First-principles data

When AlTaO4 (space group P2/c) is calculated with the study of doping limits (r2SCAN, against HSE06's band edges), the E_pin(p-type) − E_VBM is 1.88 eV and the EC − EF at the n-type doping limit is 0.43 eV.
When In2SeS2 (space group I41md) is calculated with the study of doping limits (r2SCAN+rVV10, against HSE06's band edges), the E_pin(p-type) − E_VBM is 0.47 eV.
We ran the study of doping limits (r2SCAN, against HSE06's band edges) on SrTiO3 (STO) (space group R3m) and found that its E_pin(p-type) − E_VBM is 1.09 eV.
We ran the study of doping limits (r2SCAN, against HSE06's band edges) on ScGa(BO3)2 (space group R-3) and found that its E_pin(p-type) − E_VBM is 1.05 eV.
We ran the study of doping limits (r2SCAN, against HSE06's band edges) on MgZnS2 (space group Pna21) and found that its E_pin(p-type) − E_VBM is 0.12 eV and its EC − EF at the n-type doping limit is 0.28 eV.
We ran the study of doping limits (r2SCAN+rVV10, against HSE06's band edges) on AgInTe2 (silver indium telluride) (space group I-42d) and found that its E_pin(p-type) − E_VBM is -0.11 eV and its EC − EF at the n-type doping limit is 0.20 eV.
We ran the study of doping limits (r2SCAN, against HSE06's band edges) on Sr2Sn (space group Pnma) and found that its E_pin(p-type) − E_VBM is -0.53 eV.
We ran the study of doping limits (r2SCAN, against HSE06's band edges) on LaB3O6 (lanthanum metaborate) (space group C2/c) and found that its E_pin(p-type) − E_VBM is 1.28 eV and its EC − EF at the n-type doping limit is 2.35 eV.
We ran the study of doping limits (r2SCAN, against HSE06's band edges) on Sn2GeO6 (space group P42/mnm) and found that its E_pin(p-type) − E_VBM is 0.74 eV and its EC − EF at the n-type doping limit is -2.00 eV.
We ran the study of doping limits (r2SCAN, against HSE06's band edges) on HfTi3O8 (space group P2/c) and found that its E_pin(p-type) − E_VBM is 1.66 eV.
We ran the study of doping limits (r2SCAN+rVV10, against HSE06's band edges) on NaScTiO4 (space group Pnma) and found that its E_pin(p-type) − E_VBM is 2.30 eV, its EC − EF at the n-type doping limit is 0.49 eV and its min(n-type doping limit below CBM, p-type doping limit above VBM) is 0.49 eV.
When Ag2HgGeTe4 (space group I-42m) is calculated with the study of doping limits (r2SCAN+rVV10, against HSE06's band edges), the E_pin(p-type) − E_VBM is -0.01 eV and the EC − EF at the n-type doping limit is -0.067 eV.